Computed values

[optB88-vdW//r2SCAN+rVV10] OH-terminated amorphous HfO2 (6.7 OH nm⁻²), reaction O-H* + GaCl3 → O-GaCl2* + HCl, 1.19 nm² periodic slab model (remark: r2SCAN+rVV10 missed its lab check on barriers; a lower path may exist; one patch of a glass that a learned potential made; the products lie above the transition state; the saddle covers only an earlier part of the step): energy of the transition state with respect to the separated reactants = -1.09 eV
[transition-state theory on rev-vdW-DF2//r2SCAN+rVV10] bare TiN(100), reaction Ru(cymene)(chd) → Ru(chd)* + cymene* (Ru(cymene)(chd) = (1,3-cyclohexadiene)(p-cymene)ruthenium) at a full inhibitor layer of acetylacetone (enol) (bound by Hacac → C5H7O2* + ½ H2; 3.4 per nm²), 1.78 nm² cell, gas at 10 Pa (remark: not checked against measurements; a structure isn't fully relaxed; a surface atom is drawn up, over an unknown barrier; from a constrained structure, not a true saddle; its electronic state is in doubt; the final products' energy is unknown; the top may be a constrained point on the way into the layer; with estimated vibrations): common logarithm of the net per-site reaction rate in s⁻¹ at 150 °C, competition from other reactions ignored = -86.5, common logarithm of the net per-site reaction rate in s⁻¹ at 250 °C, competition from other reactions ignored = -70.5, common logarithm of the net per-site reaction rate in s⁻¹ at 350 °C, competition from other reactions ignored = -59.5
[rev-vdW-DF2//r2SCAN+rVV10] bare (110) face of tungsten, (diisopropylamino)silane adsorbed on a full inhibitor layer of butanethiol (bound by BuSH → C4H9S* + ½ H2; 6.1 per nm²), 1.48 nm² periodic slab model (remark: not checked against measurements): adsorption energy for molecular (undissociated) adsorption, negative if favorable = -0.35 eV
[r2SCAN+rVV10] bare (111) face of copper, TiBr4 adsorbed on a full inhibitor layer of aniline (bound by aniline → C6H6N* + ½ H2; 5.4 per nm²), less one molecule per cell,, 1.48 nm² periodic slab model (remark: not checked against measurements): adsorption energy for molecular (undissociated) adsorption, negative if favorable = -0.43 eV
[optB88-vdW//r2SCAN+rVV10] OH-terminated amorphous SiO2 (4.1 OH nm⁻²), reaction O-H* + MoO2Cl2 → O-MoO2Cl* + HCl at a full inhibitor layer of benzoic acid (bound by PhCOOH + OH* → C7H5O2* + H2O; 3.4 per nm²), less one molecule per cell,, 1.45 nm² periodic slab model (remark: not checked against measurements; one patch of a glass that a learned potential made; the slab has a lower form): energy of the transition state with respect to the separated reactants = 0.04 eV, surface reaction barrier starting from the adsorbed state = 1.10 eV, E(adsorbed products) − E(separated reactants) = -0.14 eV, reaction energy between isolated reactants and isolated products = -0.01 eV
[optB88-vdW//r2SCAN+rVV10] bare Ru(10-10), bis(ethylcyclopentadienyl)ruthenium adsorbed on a full inhibitor layer of aniline (bound by aniline → C6H6N* + ½ H2; 3.3 per nm²), 0.92 nm² cell (remark: not checked against measurements; crowded by its periodic images; its electronic state is in doubt; r2SCAN+rVV10's magnetism here may be an artefact): adsorption energy for molecular (undissociated) adsorption, negative if favorable = -1.27 eV
[transition-state theory on HSE06-D3(BJ)//r2SCAN+rVV10] OH-terminated hexagonal La2O3(0001) at a coverage of 10.0 OH nm⁻², reaction Ru(tmm)(CO)3 → RuC7H6O3* (in which the surface's O-H bond parts; Ru(tmm)(CO)3 = tricarbonyl(trimethylenemethane)ruthenium) at a full inhibitor layer of aniline (bound by aniline + OH* → C6H6N* + H2O; 3.3 per nm²), 1.20 nm² supercell, gas pressure 10 Pa (remark: not checked against measurements; includes a rearrangement of the surface; other bonds change too; the inhibitors move aside, over an unknown barrier; the slab has a lower form; the surface has many forms, and lower ones may exist; with estimated vibrations): common logarithm of the net per-site reaction rate in s⁻¹ at 150 °C, competition from other reactions ignored = -16.3, common logarithm of the net per-site reaction rate in s⁻¹ at 250 °C, competition from other reactions ignored = -13.4, common logarithm of the net per-site reaction rate in s⁻¹ at 350 °C, competition from other reactions ignored = -11.5
[r2SCAN+rVV10] non-crystalline RuO2 skin on Ru(0001) carrying 3.8 OH groups per nm² (native oxide of ruthenium, modelled), reaction Ru(tmm)(CO)3 → Ru(tmm)(CO)2* + CO (Ru(tmm)(CO)3 = tricarbonyl(trimethylenemethane)ruthenium) at a full inhibitor layer of butylphosphonic acid (bound by BuPO3H2 + OH* → PC4H10O3* + H2O; 3.8 per nm²), less one molecule per cell,, 1.57 nm² periodic slab model (remark: not checked against measurements; from a constrained structure, not a true saddle; its electronic state is in doubt; one patch of a glass that a learned potential made; the reference layer relaxed to a lower form): energy of the transition state with respect to the separated reactants = 2.95 eV, TS energy on the inhibited surface relative to that on the uninhibited surface, each at its best site = 2.63 eV